crystal, symmetry, case, theory, remark, result, measured
BaSrZn2O4, Amm2, -, HSE06 hybrid DFT, -, mean bond length at the Sr site for 6-fold coordination 2.624 angstrom, -
InAl2N3, R3, "neutral v_Al defect (site 2 of 2), 24-atom cell, from the pure elements", DFT-LDA, doubtful: it includes the strain energy of another functional's geometry, defect formation energy 9.8 eV, -
CuAl2Ru2, P4/m, -, DFT-LDA, doubtful: it includes the strain energy of another functional's geometry, heat of formation -0.4 eV atom⁻¹, -
Rb6Tl3As2P, C2, -, DFT (PBEsol), -, atomic volume 38 Å³/atom, -
HfZrMoZn, P4mm, "Ti_Zr defect, 1 in 8", HSE06 hybrid DFT, -, density of states within about 0.4 eV of the Fermi energy 0.704 states/eV per atom, -
Ag2PbMnCl6 (11-20), R-3, 13.3 Å film, HSE06 hybrid DFT, -, electron affinity (EA) 3.1 eV, -
ScFeIrRh, F-43m, "neutral v_Ir defect, 32-atom cell, from the pure elements", DFT (PBEsol), -, defect formation energy 1.1 eV, -
LaPd4Al2, I4/mmm, -, r2SCAN meta-GGA, -, ρ_calc 8.459 g/cm^3; average nearest-neighbor distance 2.734 angstrom; a-axis length 6.685 angstrom; lattice parameter c 5.434 angstrom; mean bond length at the Al site for 10-fold coordination 2.752 angstrom, -
V2Mn3Al (101), P4/mmm, 8.2 Å film, DFT (PBEsol), doubtful, vacuum work function 3.9 eV, -
lithium monophosphide (LiP), P21/c, "(010) face, 7.4 Å film", HLE17, -, vacuum work function 5.1 eV, -
MgZn2Te3, P21, "Ca_Mg defect, 1 in 4", DD-r2SCANH, -, theoretical widest gap in the density of states around EF 2.839 eV; theoretical energy gap between occupied and unoccupied states 2.839 eV, -
Hf3Co2Zn3 (10-10), P-62m, 5.8 Å film, PBEsol+DMFT, -, maximum dynamically screened moment of a d shell in the paramagnetic state 0.223 Bohr magnetons; max. instantaneous d moment 1.417 Bohr magnetons; mass enhancement m*/m 1.179, -
K2SBr6, Fm-3m, -, r2SCAN meta-GGA, -, heat of formation -1.0 eV atom⁻¹, -
La2GaAl5 (010), Amm2, 6.6 Å film, r2SCAN+SOC, -, vacuum work function 3.4 eV, -
RbKAuSb, Amm2, "Si_Sb defect (10-fold site), 1 in 8", DFT (PBEsol), -, total spin moment per cell 1 Bohr magnetons; max. atomic spin moment ms 0.167 Bohr magnetons, -
SrCo2GeN, Cmcm, "neutral v_Co defect, 30-atom cell, from the pure elements", WC, doubtful: it includes the strain energy of another functional's geometry, defect formation energy 1.9 eV, -
CsMnBiCl6 (11-20), P312, 13.7 Å film, HSE06 hybrid DFT, -, E_vac − E_VBM 7.3 eV, -
ScCuIn, P63/mmc, -, DFT (PBEsol), -, density of states within about 0.2 eV of the Fermi energy 0.743 states/eV per atom; isotropic shear modulus μ (Hill approximation) 45.61 GPa; Young's modulus (Voigt–Reuss–Hill average) 117.1 GPa; single-crystal elastic constant C11 174.3 GPa; single-crystal elastic constant C12 82.02 GPa; single-crystal elastic constant C13 57.44 GPa, -
HfTi2O6, P1, "neutral v_O defect (site 3 of 6), 36-atom cell", TASK, -, total spin moment per cell 2 Bohr magnetons; max. atomic spin moment ms 0.774 Bohr magnetons, -
Sc2Pd3Al (10-10), P-3m1, 11.7 Å film, HSEsol, -, vacuum work function 3.9 eV, -
Ag3NO3Se, R3c, "Sb_Ag defect, 1 in 12", HSE06 hybrid DFT, -, theoretical energy gap between occupied and unoccupied states 1.174 eV, -
Sc4Pd2AgIn, R-3m, -, HISS, -, density of states within about 0.4 eV of the Fermi energy 0.486 states/eV per atom, -
palladium (Pd), R-3m, "(0001) face, 20.4 Å film", rVV10, -, density of states within about 0.2 eV of the Fermi energy 2.316 states/eV per atom, -
Nb5IrRh4 (101), P4/mmm, 5.6 Å film, DFT-LDA, -, vacuum work function 4.4 eV, -
Sc3Ni2Ga (101), P4/mmm, 12.0 Å film, DFT (PBEsol), -, vacuum work function 3.7 eV, -
ScRhGaAl4, P4/mmm, "Cd_Al defect, 1 in 16", PET-MAD-S 1.6 (machine-learned potential), -, energy of substitution 0.8 eV, -
AgBi2O3F (010), P21/m, 7.1 Å film, HSE06 hybrid DFT, -, γ_surf 0.2 J/m², -
MnNi2Zn (110), Fm-3m, 6.0 Å film, r2SCAN+rVV10, -, vacuum work function 4.6 eV, -
Ga2PAs (100), Pca21, 10.2 Å film, HSE06 hybrid DFT, -, theoretical band-gap energy 1.5 eV, "bulk GaP0.5As0.5 (alloy, F-43m): band gap = 2.05 eV"
Mn2TiSe4, P-1, -, MS-PBEl, -, density of states within about 0.4 eV of the Fermi energy 0.369 states/eV per atom; spin polarisation near the Fermi level 70.57 %; max. atomic spin moment ms 4.262 Bohr magnetons, -
Ru3Co2Ni2 (010), Cm, 6.4 Å film, HSE06 hybrid DFT, -, theoretical band-gap energy 0.0 eV, -
Co3Ga2Ge2 (100), Immm, 3.9 Å film, r2SCAN meta-GGA, -, γ_surf 1.3 J/m², -